Compound & Case & Functional & Remark & Result \\
\hline
amorphous Ga-Zn-O with Ga:Zn = 2:1 & O atom (of a hydroxyl; neighbours Zn at 1.85 Å (which has 4 O), Zn at 1.95 Å (3 O); H at 0.988 Å; 0.99 Å from the defect) at interstitial H (charge -1; as a hydroxyl; nearest metals Zn at 2.3 Å, Ga at 2.4 Å, Ga at 2.5 Å, Zn at 2.6 Å and Ga at 3.3 Å) & HSE06 ΔSCF on r2SCAN geometries & a learned potential made the glass; it may ionize in a larger cell; metals trap two of the electrons; without the cell's charged background, about 0.2 eV higher per unit of positive charge & ΔBE(O 1s) relative to the O mean in the defect-free film -0.20 eV \\
Ti3AlC(001)/a-HfO2/Ti3AlC(001) stack & O atom (bonded to 4 Hf at 2.02 to 2.56 Å; 3.6 Å from the defect's centre; 3.3 Å into the amorphous HfO2 from the electrode's outer plane) at an O vacancy (3.8 Å into the amorphous HfO2 from the electrode's outer plane) in a stack & LAK ΔSCF on r2SCAN geometries & atoms' shifts narrowly missed their lab check; one small model of the interface; the stack's own moments are left out & change in the same atom's O 1s binding energy on introducing the defect -0.10 eV \\
(001)-oriented anatase TiO2 after surface hydroxylation (4.7 × 10¹⁴ terminal OH groups/cm²) & O atom (in ClMoO2; bonded to Mo, and to Ti of the surface) of the adsorbed product of the step O-H* + MoO2Cl2 → O-MoO2Cl* + HCl, coverage 0.78 × 10¹⁴ cm⁻² & HSE06 ΔSCF on r2SCAN+rVV10 geometries & not checked against measurements; the real surface's full reconstruction is left out; the product may have lower forms & O 1s BE shift (reference: O attached to Mo in MoO2Cl2 vapor) -1.90 eV \\
amorphous In-Ga-Zn oxide (In:Ga:Zn = 2:3:1) & O atom (of a hydroxyl; neighbours Ga at 2.01 Å (which has 5 O), In at 2.18 Å (6 O), In at 2.38 Å (6 O); H at 0.972 Å; 0.97 Å from the defect) at interstitial H (charge +1; as a hydroxyl; nearest metals Ga at 2.5 Å, In at 2.6 Å, In at 2.8 Å, In at 2.8 Å and In at 3.1 Å) & HSE06 ΔSCF on r2SCAN geometries & a learned potential made the glass; without the cell's charged background, about 0.2 eV higher per unit of positive charge & ΔBE(O 1s) relative to the O mean in the defect-free film 1.49 eV \\